DFT results

formula, system, functional, remark, ΔBE(Cl 2p3/2) vs. Cl bonded to Si in Si2Cl6(g) [eV]
hydroxylated monoclinic ZrO2 (-111) facet with 4.5 μ-OH groups per nm², "Cl atom (bonded to Si; one of 3 alike) of intact adsorbed Si2Cl6, surface coverage 0.75 nm⁻²", HSE06 ΔSCF on r2SCAN+rVV10 geometries, "not checked against measurements; partly dissociated, with a bond stretched by over 18%; a bond of the surface opens", -2.37